Computed values

| Formula | Space group | Case | Functional | Remark | Result | experiment |
|---|---|---|---|---|---|---|
| MoSeTe | - | two-dimensional structure | PBEsol | doubtful | electron affinity 4.15 eV | - |
| trigonal CuGe₂TiO₅ | P3m1 | lattice fixed to that of CuGe₂SnO₅ | PBE | - | density of states within about 0.2 eV of the Fermi level 0.300 states/eV per atom | - |
| SnCO4 | I-4 | - | PBE | - | density 4.101 g/cm³; mean distance to the nearest neighbour 1.504 Å; lattice constant a 4.842 Å; lattice constant c 6.725 Å; mean distance from the C site to its 4 nearest neighbours 1.404 Å | - |
| antifluorite magnesium plumbide | - | -0.75% biaxial strain parallel to (001) | PBE | - | energy relative to the unstrained cell 0.572 meV/atom; mean in-plane stress, positive in tension -0.466 GPa | - |
| cubic MgAgZnSn | F-43m | - | PBE | - | density of states within about 0.2 eV of the Fermi level 0.454 states/eV per atom; mean Fermi velocity 10.66 10⁵ m/s | - |
| orthorhombic ordered Mg₀.₇₅Zn₀.₂₅O | Imm2 | - | HSE06@PBE | - | calculated band gap 4.11 eV | - |
| rhombohedral In₆GaAs₇ | R3m | +0.5% biaxial strain parallel to (0001) | PET-MAD-S 1.6 (machine-learned potential) | - | volume 27.8 Å³ per atom | - |
| monoclinic La₃AlO₆ | Pm | - | PBEsol | doubtful: it relaxed to a cell whose proportions differ from the given one's by over 8% | volume 14.4 Å³ per atom | - |
| Ti5W3C4 | R3m | +0.5% biaxial strain in the (0001) plane | PBEsol | - | lattice constant a 3.029 Å; lattice constant c 57.29 Å; density 9.181 g/cm³; mean distance to the nearest neighbour 2.096 Å; shortest distance from Ti to its first shell of neighbours 2.071 Å; longest distance from Ti to its first shell of neighbours 2.107 Å | - |
| tetragonal ordered Hf₀.₅Zr₀.₅S₂ | P4/nbm | - | PBEsol | - | electron effective mass 0.52 electron masses | - |
| B1 strontium selenide | - | +2.4% strain applied along the [001] axis | GW (G0W0 from PBE) | - | calculated band gap 3.50 eV | unstrained SrSe (NaCl structure, Fm-3m): band gap 3.81 eV (2 K, indirect, X-Gamma) |
| hexagonal Cd₄As₂Se | P-6m2 | - | r2SCAN | - | volume 29.6 Å³ per atom | - |
| chalcopyrite In₀.₅Ga₀.₅P | I-42d | -1.5% biaxial strain parallel to (001) | PBEsol | - | energy relative to the unstrained cell 3.740 meV/atom; mean in-plane stress, positive in tension -1.749 GPa | - |
| In₂Ga₄Se₃S₃ | - | two-dimensional structure | PBE | doubtful | ionization energy 6.01 eV | - |
| monoclinic HfTi₃VN₅ | Cm | - | MACE-MPA-0 (machine-learned potential) | - | bulk modulus 244 GPa | - |
| cubic KNaVF₆ | F-43m | -1% biaxial strain parallel to (001) | PBEsol | - | calculated band gap 0.00 eV | - |